DFT results

crystal; symmetry; theory; result
YPd3Au3 intermetallic; R-3; DFT-r2SCAN; DOS(EF) (with SOC) 0.41 per eV per atom
Hf8C4N; R-3m; DFT-r2SCAN; "DOS(EF) (with SOC) 0.42 per eV per atom; cohesive energy with SOC 7.40 eV per atom"
BiLa4Te2S; P2/m; r2SCAN+rVV10; DOS(EF) (with SOC) 0.50 per eV per atom
Ti2MnIr intermetallic; P4/mmm; DFT-r2SCAN; "DOS(EF) (with SOC) 0.16 per eV per atom; cohesive energy with SOC 5.39 eV per atom"